Computed values

r2SCAN+rVV10//rev-vdW-DF2 run on loss of one F atom from adsorbed SiHF3 to the Ir(111) surface, leaving SiHF2* and F* (remark: not checked against measurements) finished: ΔrE for separately adsorbed species = 0.54 eV
RPBE//r2SCAN+rVV10 run on Si(100)(2×1) with two F atoms per dimer (one on each Si), etch step (*Si)2(*SiF)SnF + HF(g) → (*Si)(*SiF)SnF2 + *SiH (HF breaking the Sn-Si back bond; Sn in place of the reacting Si atom), 1.18 nm² cell (remark: not checked against measurements) finished: adsorption energy of the pre-reaction complex (negative if exothermic) = -0.19 eV, energy of reaction (infinitely separated reactants to product) = 0.48 eV